Computed values

| crystal | space group | theory | energy change ΔE on giving off solid I [eV atom⁻¹] | mass of iodine liberated in step 1 relative to initial sample mass [%] |
|---|---|---|---|---|
| K2TeI6 (potassium hexaiodotellurate) | P21/c | r2SCAN+rVV10 | 0.24 | 52.5 |